First-principles data

compound	symmetry	case	method	remark	result
CdSnSi2O7	No. 5	-	LDA	-	orientationally averaged effective hole mass (harmonic average) 1.971 m_e
Sn4S5Se3	No. 8	-	PBEsol+D3	doubtful	orientationally averaged effective hole mass (harmonic average) 0.550 m_e
InAlSb2	No. 156	-	LDA	-	orientationally averaged effective hole mass (harmonic average) 0.100 m_e
2H-CuGaO2	-	under biaxial strain of +3% in the (0001) plane	WC	doubtful	orientationally averaged effective hole mass (harmonic average) 3.076 m_e; mean in-plane stress σ∥ (positive = tensile) 7.897 GPa
Sr2ZrHfO6	P4mm	-	GGA-PBEsol	doubtful	orientationally averaged effective hole mass (harmonic average) 1.323 m_e
Na3V6N11	No. 100	pressurized to 4 GPa	LDA	-	orientationally averaged effective hole mass (harmonic average) 1.515 m_e
zinc-blende SiGe	F-43m	-	MS2	-	orientationally averaged effective hole mass (harmonic average) 0.191 m_e
MgZrO3	No. 99	-	GGA-PBE	doubtful	orientationally averaged effective hole mass (harmonic average) 1.607 m_e
Al3AsSb2	No. 156	-	WC	-	orientationally averaged effective hole mass (harmonic average) 0.179 m_e
Si5GeN8	No. 9	-	GGA-PBEsol	-	orientationally averaged effective hole mass (harmonic average) 1.399 m_e
hexagonal YAlO3	No. 194	uniaxially strained by -2.4% along [1-100]	GGA-PBEsol	-	orientationally averaged effective hole mass (harmonic average) 1.174 m_e; strain energy 3.890 meV/atom; longitudinal stress in uniaxial tension (+) or compression (−) -4.320 GPa
AlSiGeTaO8	No. 119	under biaxial strain of +1% in the (001) plane	r²SCAN	doubtful	orientationally averaged effective hole mass (harmonic average) 1.446 m_e
smithsonite (ZnCO3)	-	under biaxial strain of +1.5% in the (0001) plane	GGA-PBEsol	-	orientationally averaged effective hole mass (harmonic average) 1.671 m_e; strain energy 3.474 meV/atom; mean in-plane stress σ∥ (positive = tensile) 4.188 GPa
Rb4ZrSe4	No. 215	+2% (110) biaxial strain, out-of-plane dimension fixed	GGA-PBE	doubtful	orientationally averaged effective hole mass (harmonic average) 5.410 m_e
SnGeSeTe	No. 160	-	PW91	doubtful	orientationally averaged effective hole mass (harmonic average) 0.178 m_e
MgSb2TiS6	No. 146	-	AM05	-	orientationally averaged effective hole mass (harmonic average) 0.613 m_e